Calculated properties

compound	space group	theory	result
Rb3Ca2US6	C2/m	r²SCAN+rVV10	minimum uranium–sulfur bond distance d_min 2.65 angstrom; minimum calcium–sulfur bond distance d_min 2.85 angstrom; minimum rubidium–sulfur bond distance d_min 3.26 angstrom
Co3O4	Fd-3m	r²SCAN+U	minimum cobalt–oxygen bond distance d_min 1.92 angstrom
Pd8Te2Se	C2/m, no. 12	DFT-r2SCAN	minimum palladium–selenium bond distance d_min 2.58 angstrom; minimum palladium–tellurium bond distance d_min 2.61 angstrom
Mg4Pd5Ag	P4/mmm, no. 123	DFT-r2SCAN	minimum magnesium–palladium bond distance d_min 2.68 angstrom; minimum palladium–silver bond distance d_min 2.79 angstrom
MgPd4Te	Amm2	DFT-r2SCAN	minimum palladium–tellurium bond distance d_min 2.72 angstrom; minimum magnesium–palladium bond distance d_min 2.73 angstrom
La2Cu5Ga	Cmcm, no. 63	DFT-r2SCAN	shortest Cu–Cu bond length 2.42 angstrom; minimum copper–gallium bond distance d_min 2.50 angstrom; minimum lanthanum–copper bond distance d_min 2.94 angstrom
LaYScZn	P4mm, no. 99	DFT-r2SCAN	minimum scandium–zinc bond distance d_min 2.91 angstrom; minimum yttrium–zinc bond distance d_min 3.12 angstrom; minimum lanthanum–scandium bond distance d_min 3.51 angstrom
Tc3Se4I	P21/c, no. 14	r²SCAN+rVV10	minimum technetium–selenium bond distance d_min 2.48 angstrom; minimum technetium–iodine bond distance d_min 2.79 angstrom
Th4OsRhTe2	P2/m, no. 10	r²SCAN+rVV10	minimum thorium–osmium bond distance d_min 2.83 angstrom; minimum thorium–rhodium bond distance d_min 2.87 angstrom; minimum thorium–tellurium bond distance d_min 3.31 angstrom
Ba2MgIn3	Fmmm, no. 69	DFT-r2SCAN	shortest In–In bond length 2.96 angstrom; minimum magnesium–indium bond distance d_min 2.98 angstrom; minimum barium–magnesium bond distance d_min 3.71 angstrom
Sr2Ga	C2/m, no. 12	r²SCAN+rVV10	shortest Ga–Ga bond length 2.70 angstrom; minimum strontium–gallium bond distance d_min 3.27 angstrom
Na2BaSiO4	I-42m, no. 121	DFT-r2SCAN	minimum silicon–oxygen bond distance d_min 1.65 angstrom; minimum sodium–oxygen bond distance d_min 2.26 angstrom; minimum barium–oxygen bond distance d_min 2.82 angstrom
Y8Pd2Au	C2/m, no. 12	DFT-r2SCAN	minimum yttrium–palladium bond distance d_min 2.75 angstrom; minimum yttrium–gold bond distance d_min 3.06 angstrom
In4GaSn	C2/m, no. 12	DFT-r2SCAN	shortest Ga–Ga bond length 2.53 angstrom; minimum indium–gallium bond distance d_min 2.80 angstrom; minimum indium–tin bond distance d_min 2.97 angstrom
CaPbGeO5	C2/c	DFT-r2SCAN	minimum germanium–oxygen bond distance d_min 1.76 angstrom; minimum lead–oxygen bond distance d_min 2.06 angstrom; minimum calcium–oxygen bond distance d_min 2.26 angstrom
ScHfBi	I4/mmm, no. 139	DFT-r2SCAN	shortest Hf–Hf bond length 2.98 angstrom; minimum scandium–bismuth bond distance d_min 3.02 angstrom
EuSc2Te4	P2/m, no. 10	r²SCAN+rVV10	minimum scandium–tellurium bond distance d_min 2.87 angstrom; minimum europium–tellurium bond distance d_min 3.17 angstrom
Ta3Nb2	I4/mmm, no. 139	DFT-r2SCAN	minimum tantalum–niobium bond distance d_min 2.86 angstrom
Eu3ThAl8	R3m, no. 160	DFT-r2SCAN	shortest Al–Al bond length 2.82 angstrom; minimum europium–aluminum bond distance d_min 3.31 angstrom; minimum thorium–aluminum bond distance d_min 3.31 angstrom
K8SnP4	Fd-3m	r²SCAN+rVV10	minimum tin–phosphorus bond distance d_min 2.61 angstrom; minimum potassium–tin bond distance d_min 3.26 angstrom; minimum potassium–phosphorus bond distance d_min 3.38 angstrom
BaRe2O8	P-3m1	r²SCAN+rVV10	minimum rhenium–oxygen bond distance d_min 1.71 angstrom; minimum barium–oxygen bond distance d_min 2.66 angstrom
Lu3NiGa5	P-62m	DFT-r2SCAN	minimum nickel–gallium bond distance d_min 2.60 angstrom; shortest Ga–Ga bond length 2.63 angstrom; minimum lutetium–nickel bond distance d_min 2.74 angstrom
CaPd10P3	Fm-3m, no. 225	DFT-r2SCAN	minimum palladium–phosphorus bond distance d_min 2.34 angstrom; minimum calcium–palladium bond distance d_min 2.85 angstrom
Ca2AlNbO6	P21/c, no. 14	DFT-r2SCAN	minimum aluminum–oxygen bond distance d_min 1.91 angstrom; minimum niobium–oxygen bond distance d_min 1.98 angstrom; minimum calcium–oxygen bond distance d_min 2.35 angstrom